DFT results

monoclinic K2SnBr6 (P21) by GGA-PBEsol => density ρ 3.66 g/cc; vs lab value: K2SnBr6 (phase not stated): density 3.783 g/cm³
tetragonal NaLaVO4 (P4/nmm) by r²SCAN => density ρ 5.14 g/cc, E_compound − E_competing phases 36 meV/atom, E_coh 5.96 eV/atom
monoclinic HgCdO2 (C2/m) by r²SCAN => density ρ 8.88 g/cc, E_compound − E_competing phases -23 meV/atom, E_coh 2.66 eV/atom
orthorhombic Li3BeZn2As3 (Imm2) by r²SCAN => density ρ 4.40 g/cc, E_compound − E_competing phases 26 meV/atom, E_coh 2.82 eV/atom
trigonal YOsI (P-3m1) by r²SCAN+rVV10 => density ρ 7.74 g/cc, E_compound − E_competing phases 15 meV/atom, E_coh 5.70 eV/atom, N(EF) 0.40 per eV per atom
NaMnO2 (P21/c) by r²SCAN => density ρ 4.33 g/cc, E_coh 4.53 eV/atom; vs lab value: NaMnO2 (β, Pmmn): density 4.2 g/cm³
cubic Ru2HfSi (Fm-3m) by GGA-PBE => density ρ 11.46 g/cc, E_coh 6.87 eV/atom
trigonal Hf2NbN3 (P-3m1) by r²SCAN => density ρ 12.02 g/cc, E_coh 7.23 eV/atom, N(EF) 0.32 per eV per atom
K2Te5 (Cmce) by r²SCAN+rVV10 => density ρ 4.61 g/cc, E_compound − E_competing phases 30 meV/atom, E_coh 2.64 eV/atom
monoclinic Na2(N3)I (P21/c) by r²SCAN => density ρ 2.86 g/cc, E_compound − E_competing phases 26 meV/atom, E_coh 3.52 eV/atom
monoclinic ZnMn4O8 (Cm) by r²SCAN+U => density ρ 5.07 g/cc, E_compound − E_competing phases 11 meV/atom
cubic Cs4HfTe4 (P-43m) by GGA-PBE => density ρ 4.28 g/cc, E_coh 3.14 eV/atom